Computed values

| compound | system | method | remark | result |
|---|---|---|---|---|
| reaction Ru(cymene)* + O* → Ru(cyclo[C(C(CH3)2)CHCHC(CH3)CHCH])* + OH* on Ru(0001) | cymene: p-cymene | harmonic transition-state theory on RPBE//rev-vdW-DF2 | the barrier may be too low, as DFT didn't follow the whole path | log10 of the forward rate constant in s⁻¹ (200 °C, per site at unit coverages) -0.7; log10 of the forward rate constant in s⁻¹ (300 °C, per site at unit coverages) 1.8; log10 of the forward rate constant in s⁻¹ (400 °C, per site at unit coverages) 3.5; log10 of the backward rate constant in s⁻¹ (300 °C, per site at unit coverages) 12.9 |
| the reaction CH3CHCH* → CH3CCH* + H* on Mo(321) | - | harmonic transition-state theory on optB88-vdW//rev-vdW-DF2 | the same calculation in rev-vdW-DF2 missed its lab check on barriers; no saddle was found on the path | log10 of the forward rate constant in s⁻¹ (200 °C) 12.6; log10 of the forward rate constant in s⁻¹ (300 °C) 13.0; log10 of the forward rate constant in s⁻¹ (400 °C) 13.1; log10 of the backward rate constant in s⁻¹ (300 °C, per site at unit coverages) 2.3 |